DFT results

Formula & Symmetry & Case & Method & Remark & Result & observed \\
\hline
MoNbTi$_{2}$N$_{4}$ & P-3m1 & neutral N-site vacancy (next to 3 Nb and 3 Ti), 32-atom cell & AM05 & - & DOS near E$_{F}$ (about ±0.4 eV) 0.584 states/eV per atom & - \\
ZrBaO$_{3}$ & I4/mcm & (1 0 0) surface plane, 6.0 Å film & r2SCAN+D3(BJ)-ATM & - & electron affinity 0.87 eV & - \\
MoWS$_{2}$Se$_{2}$ & Pm & ultrathin sheet, 1 layer & HSE06@PBE & - & IP 5.62 eV & - \\
ordered Ge$_{0.5}$Si$_{0.5}$O$_{2}$ & P2/c & (0 0 1) surface plane, 9.3 Å film & DFT-PBEsol & doubtful: it includes the strain energy of another functional's geometry & surface energy per unit area 1.63 J m-2 & - \\
Sn$_{3}$Se$_{2}$S$_{4}$ & P-1 & ultrathin sheet, 2 layers & HSE06@PBE & - & IP 6.99 eV & - \\
PdHfO3 & R-3 & (11-20) surface, 5.5 Å film & DFT-r2SCAN & doubtful: it includes the strain energy of another functional's geometry & surface energy per unit area 0.32 J m-2 & - \\
shandite-type Pb$_{2}$Co$_{3}$S$_{2}$ & R-3m & - & DFT-PBEsol & - & DOS near E$_{F}$ (about ±0.4 eV) 0.717 states/eV per atom; near-E$_{F}$ spin polarization 4.02 %; maximum local spin moment 0.319 Bohr magnetons & - \\
NiPtGe$_{2}$ & Pmn2$_{1}$ & (1 0 0) surface plane, 5.4 Å film & DFT-r2SCAN & - & mean nearest-neighbour distance 2.369 angstrom; slab thickness between the outermost nuclei 3.614 angstrom; minimum atomic pair distance r$_{min}$ 2.298 angstrom & - \\
Cu$_{5}$Pt & C2/m & (0 1 0) surface plane, 11.8 Å film & MACE-MPA-0 (machine-learned potential) & - & surface energy per unit area 1.41 J m-2 & - \\
α-AlLiO$_{2}$ & - & (11-20) surface plane, 14.0 Å film & DFT-r2SCAN & - & IP 6.06 eV & - \\
NbTiSr$_{2}$O$_{6}$ & I4/m & - & DFT-PBE & - & cell volume per atom 12.8 A^3/atom & - \\
SnTiSi$_{2}$O$_{8}$ & Pm & - & DFT-PBE & - & average distance from Sn to its 6 nearest neighbors 2.046 angstrom; average distance from Ti to its 6 nearest neighbors 1.963 angstrom & - \\
Al$_{5}$Ni$_{2}$ & R-3m & (11-20) surface plane, 7.1 Å film & EAM (force field) & - & surface energy per unit area 1.35 J m-2 & - \\
TiSiC$_{2}$ & P3m1 & P substitutional on C (site 2 of 8), 1 in 24 & DFT (LDA) & doubtful & total spin magnetic moment of the cell 0.000 Bohr magnetons; maximum local spin moment 0.000 Bohr magnetons & - \\
NiFe$_{3}$B$_{4}$ & Pm & - & DFT-PBE & - & DOS near E$_{F}$ (about ±0.4 eV) 0.621 states/eV per atom; near-E$_{F}$ spin polarization -51.81 %; maximum local spin moment 0.937 Bohr magnetons & - \\
YFeNi2Pt2 & Amm2 & - & DFT (LDA) & - & net magnetization 0.53 μ_B/atom & - \\
In2Ga4As5Sb & Cm & - & PBE+D2 & doubtful: it includes the strain energy of another functional's geometry & formation energy -0.13 eV/atom & - \\
AgBaAs & P6$_{3}$/mmc & (11-20) surface plane, 4.6 Å film & HSE06+D3(BJ) & - & computed minimum direct band gap 1.332 eV & - \\
W3MoB8 & P3m1 & neutral Mo vacancy, 48-atom cell, from the pure elements & DFT-PBEsol & - & E$_{form}$ 3.15 eV & - \\
CrSBr & Pmmn & ultrathin sheet, 2 layers & rev-vdW-DF2 & - & maximum local spin moment 2.886 Bohr magnetons & - \\
Al2PAs & Cm & Ge substituting for As (site 2 of 2), 1 in 12 & DFT-r2SCAN & doubtful: it includes the strain energy of another functional's geometry & substitution energy E$_{sub}$ 2.37 eV & - \\
NiCu$_{7}$ & Fm-3m & neutral Cu-site vacancy (next to 12 Cu), 32-atom cell & SCAN & - & DOS near E$_{F}$ (about ±0.4 eV) 0.366 states/eV per atom & - \\
tr6-CaSi$_{2}$ & - & Al substitutional on Si (site 2 of 2), 1 in 16 & DFT-r2SCAN & - & unit-cell edge length a 3.895 angstrom; length of lattice vector c 30.46 angstrom; ⟨d$_{NN}$⟩ (dopant site, 3-fold coordination) 2.467 angstrom; atomic volume change ΔΩ/Ω$_{0}$ 1.762 % & - \\
Sc & Fm-3m & - & SCAN & - & DOS near E$_{F}$ (about ±0.2 eV) 1.947 states/eV per atom; average band velocity magnitude at E$_{F}$ 2.778 10⁵ m/s & - \\
w-BN & - & (11-20) surface plane, 5.1 Å film & CHGNet 0.3.0 (machine-learned potential) & - & surface energy per unit area 1.26 J m-2 & - \\
ZnHg$_{2}$Te$_{3}$ & C2 & Ag substitutional on Hg, 1 in 8 & PET-MAD-S 1.6+D3(BJ) (machine-learned potential) & - & substitution energy E$_{sub}$ 0.39 eV & - \\
Pt3CoSi4 & Cmc21 & - & DFT-r2SCAN & - & DOS near E$_{F}$ (about ±0.4 eV) 0.229 states/eV per atom & - \\
Ir$_{2}$TaZrSi$_{2}$ & Pmn2$_{1}$ & - & DFT-r2SCAN & - & formation energy -1.02 eV/atom & - \\
Ta$_{3}$ZrC$_{4}$ & P2$_{1}$/m & neutral C-site vacancy (next to 3 Ta and 3 Zr), 32-atom cell & DFT-PBE & - & average outward displacement of the defect's nearest neighbors 0.073 angstrom; displacement d$_{max}$ of the most displaced host atom 0.090 angstrom & - \\
hcp Ag & - & (0001) surface plane, 9.5 Å film & DFT-PBEsol & - & surface energy per unit area 1.03 J m-2 & Ag (Fm-3m): mean surface energy 1.12 J/m² (solid at melting point) \\
Ga$_{2}$MnSe$_{4}$ & I-42m & neutral Ga antisite on the Mn site, 28-atom cell, from the pure elements & DFT-PBE & - & E$_{form}$ 0.18 eV & - \\
scheelite-type ReAgO$_{4}$ & - & (0 0 1) surface plane, 8.5 Å film & SevenNet-l3i5 (machine-learned potential) & - & surface energy per unit area 0.14 J m-2 & - \\